r2SCAN meta-GGA run on Nb3Ag intermetallic in P2/m, point defect V_Ag^×, 32-atom simulation cell, Nb-rich chemical potentials finished: ΔEf = 2.33 eV
WC run on beta-O7Si2Y2(110) surface, 16.1 Å thin film (remark: doubtful: it includes the strain energy of another functional's geometry) finished: γ_surf = 1.02 J/m²
DFT-LDA run on In3AlO6 (indium aluminum oxide) in R3, point defect In_Al^×, cell size N_atoms = 40 finished: mean radial displacement of the defect's first coordination shell (positive outward) = 0.171 Å, maximum host-atom displacement = 0.212 Å
DFT (PBE) run on TiTaSi2 in R-3m, (11-20) surface, 7.2 Å film finished: γ_surf = 1.80 J/m²